optB86b-vdW predicts that a bilayer of α-In2Se3-type In2Te3 (fourfold side up) on α-In2Se3-type In2Te3 (fourfold side down) midway between AbBcA BaCcB and AbBcA CbAaC stacking (sites lettered from the bottom, anions in capitals) (remark: not checked against measurements; a layer's own planes slip at some shifts, so it may keep its form only by symmetry; a layer's own planes begin to slip between the stable stackings; sensitive to the choice of valence shells) has a total energy relative to the AbBcA BaCcB stacking of 33.25 meV per unit cell.